Simulation summary

compound; case; theory; remark; result
gaseous TaMeCl; name: chloro(methyl)tantalum; CCSD(T)//ωB97X-D3(BJ); "not checked against measurements; a ground state's spin is unsure"; "first vertical ionization energy 7.39 eV; IE_ad 7.06 eV; vertical electron affinity EA_v 1.19 eV; adiabatic electron affinity (EA_a) 1.32 eV; vertical detachment energy (VDE) of the anion 1.44 eV"
gaseous Se(SiH3)Cl; name: chloro(silyl)selenium; r²SCAN-D4//ωB97X-D3(BJ); not checked against measurements; "first vertical ionization energy 9.05 eV; IE_ad 8.84 eV; vertical electron affinity EA_v 0.71 eV; adiabatic electron affinity (EA_a) 2.11 eV; vertical detachment energy (VDE) of the anion 3.47 eV"
gaseous SiF(OH)3; name: fluorotrihydroxysilane; r²SCAN-D4//ωB97X-D3(BJ); not checked against measurements; "first vertical ionization energy 11.49 eV; IE_ad 10.96 eV"
gaseous Hf(NMe2)2(OMe); name: bis(dimethylamido)(methoxo)hafnium; ωB97M-V//ωB97X-D3(BJ); not checked against measurements; "first vertical ionization energy 5.69 eV; IE_ad 5.45 eV; vertical electron affinity EA_v 0.09 eV; adiabatic electron affinity (EA_a) 0.20 eV; vertical detachment energy (VDE) of the anion 0.34 eV"
gaseous TaF4Cl; name: chlorotetrafluorotantalum; CCSD(T)//ωB97X-D3(BJ); not checked against measurements; "first vertical ionization energy 13.05 eV; IE_ad 11.33 eV; vertical electron affinity EA_v 0.87 eV; adiabatic electron affinity (EA_a) 1.50 eV; vertical detachment energy (VDE) of the anion 2.16 eV"
gaseous BCl2(PH3); name: dichloro(phosphine)boron; r²SCAN-D4//ωB97X-D3(BJ); not checked against measurements; "first vertical ionization energy 6.74 eV; IE_ad 6.32 eV; vertical electron affinity EA_v 0.11 eV; adiabatic electron affinity (EA_a) 0.90 eV; vertical detachment energy (VDE) of the anion 2.88 eV"
gaseous HfFCl; name: chlorofluorohafnium; PBE0-D3(BJ)//ωB97X-D3(BJ); not checked against measurements; "first vertical ionization energy 7.93 eV; IE_ad 7.45 eV; vertical electron affinity EA_v 1.03 eV; adiabatic electron affinity (EA_a) 1.13 eV; vertical detachment energy (VDE) of the anion 1.34 eV"
gaseous LaCl3(SMe2); name: trichloro(dimethyl sulfide)lanthanum; ωB97M-V//ωB97X-D3(BJ); not checked against measurements; "first vertical ionization energy 10.34 eV; IE_ad 8.91 eV; vertical electron affinity EA_v 0.16 eV; adiabatic electron affinity (EA_a) 0.72 eV; vertical detachment energy (VDE) of the anion 1.11 eV"